Calculated properties

Compound & Symmetry & Case & Method & Remark & μ$_{p}$ (⊥ stress, avg., 300 K) [cm² V⁻¹ s⁻¹] \\
\hline
GaBP2 & R3m & -1.5% uniaxial strain along [1-100] & PBEsol on HSE06 bands with spin–orbit coupling & doubtful & 476.7 \\
scandium indium nitride (Sc$_{3}$InN$_{4}$) & No. 123 & - & PBEsol on HSE06 bands with spin–orbit coupling & doubtful & 255.7 \\